Computed values

When RuPt4NiAl4 (Amm2) is calculated with hybrid DFT (HSE06), the D(E) averaged from about 0.2 eV below to about 0.2 eV above EF is 0.306 states/eV per atom, the degree of spin polarisation around EF is -14.46 % and the maximum spin magnetic moment on a single atom is 0.705 Bohr magnetons.

When hexagonal Pt2Zn (P6_3/mmc) is calculated with hybrid DFT (HSE06), the theoretical bandgap energy is 0.00 eV.